Simulation summary

- LaLuS2 (P4/mmm, no. 123): HISS DOS near EF (about ±0.2 eV) 0.416 states/eV per atom, avg. Fermi velocity vF 8.707 10⁵ m/s, G_VRH 44.35 GPa, E_VRH 115.6 GPa, C11 156.2 GPa, C12 110.2 GPa
- 1T-NbTe2 (P-3m1): rVV10 DOS near EF (about ±0.2 eV) 0.690 states/eV per atom, avg. Fermi velocity vF 4.243 10⁵ m/s
- Si5C (P3m1): HSE DOS near EF (about ±0.2 eV) 0.015 states/eV per atom
- YRu2Ga2B (P4/mmm, no. 123): WC DOS near EF (about ±0.2 eV) 0.332 states/eV per atom
- TiPdNiAu (I-4m2, no. 119): revTPSS DOS near EF (about ±0.2 eV) 0.400 states/eV per atom, avg. Fermi velocity vF 4.447 10⁵ m/s
- NiPdIn4 (P4/mmm, no. 123): HSE12s+SOC DOS near EF (about ±0.2 eV) 0.305 states/eV per atom
- Mg3PdAl3Ge2 (P-62m, no. 189): GGA-PBEsol DOS near EF (about ±0.2 eV) 0.191 states/eV per atom, G_VRH 42.41 GPa, E_VRH 108.4 GPa, C11 141.4 GPa, C12 50.46 GPa, C13 54.61 GPa
- Ni2CoIn3 (Cmmm, no. 65): HSE DOS near EF (about ±0.2 eV) 0.370 states/eV per atom
- TiGaSi (Cmcm), +0.8% uniaxial strain along [010]: GGA-PBEsol DOS near EF (about ±0.2 eV) 0.519 states/eV per atom, elastic strain energy 0.518 meV/atom, uniaxial normal stress (compression negative) 1.296 GPa
- Ge4Si3C (P3m1, no. 156): HSE12 DOS near EF (about ±0.2 eV) 0.032 states/eV per atom
- Cd2Ge (Fm-3m): HISS DOS near EF (about ±0.2 eV) 0.159 states/eV per atom, avg. Fermi velocity vF 9.594 10⁵ m/s, G_VRH 21.23 GPa, E_VRH 56.61 GPa, C11 80.94 GPa, C12 44.43 GPa
- SrCaPt2Al (Imm2): rev-vdW-DF2 DOS near EF (about ±0.2 eV) 0.396 states/eV per atom
- Sn2GeSi (Pmm2, no. 25): DFT-LDA DOS near EF (about ±0.2 eV) 0.038 states/eV per atom, G_VRH 38.44 GPa, E_VRH 95.04 GPa, Poisson's ratio (Hill) 0.236, empirical Vickers hardness estimate 5.804 GPa, longitudinal sound velocity vl (polycrystalline) 4.577 km s⁻¹
- Ag2ZnGeTe4 (I-42m): optPBE-vdW DOS near EF (about ±0.2 eV) 0.172 states/eV per atom
- LuO3 (Cmcm, no. 63), -1% isotropic strain within the (001) plane: r2SCAN+rVV10 DOS near EF (about ±0.2 eV) 1.040 states/eV per atom, elastic strain energy 0.339 meV/atom, mean in-plane normal stress in the tension-positive convention -0.855 GPa
- CuAuSn (I4/mmm): r2SCAN+SOC DOS near EF (about ±0.2 eV) 0.286 states/eV per atom